Computed values

## W_4/α-cristobalite SiO2(101), F coverage 4.9 per nm²
r2SCAN+rVV10 results
remark: this method missed its lab check; reactions weren't searched for, so a lower one may exist
energy of a surface-bond-breaking form relative to the ground-state intact form: -2.85 eV

## a 3-atom Ti cluster on Si(111), with one CH3 on each top Si atom
r2SCAN+rVV10 results
remark: this method missed its lab check; reactions weren't searched for, so a lower one may exist
energy of a surface-bond-breaking form relative to the ground-state intact form: -3.91 eV